First-principles data

[rev-vdW-DF2] iPrOH adsorbed on bare RuAl(110), associative (non-dissociative) adsorption at 1.00 nm⁻²: minimum O-Ru distance between adsorbate O and surface Ru = 2.28 Å
[rev-vdW-DF2] Si(OEt)4 adsorbed on Ru(0001), with a quarter layer of O in hcp hollows (2×2), coverage 0.99 per nm², intact: minimum O-Ru distance between adsorbate O and surface Ru = 2.47 Å
[r2SCAN+rVV10] clean RuO2(110) with adsorbed H2O, associative (non-dissociative) adsorption at 0.85 nm⁻² (remark: the slab's magnetism is unchecked; the slab's magnetism is probably much exaggerated): minimum O-Ru distance between adsorbate O and surface Ru = 2.16 Å, shortest O-H···O hydrogen bond length, from the adsorbate's H to the acceptor = 1.80 Å, largest change in O–H bond distance upon adsorption = 0.035 Å
[rev-vdW-DF2] SiOC(CH3)(CHC(CH3)(O)) adsorbed on Ru/Si-terminated CsCl-type RuSi(110): nearest surface Ru distance from adsorbate O = 2.23 Å, nearest surface Ru distance from adsorbate Si = 2.30 Å, shortest Si-Si bond length at the adsorbate/surface interface = 2.60 Å, longest C-C bond length in the adsorbate = 1.50 Å, longest C-O bond length in the adsorbate = 1.35 Å, intra-adsorbate O–Si bond length = 1.68 Å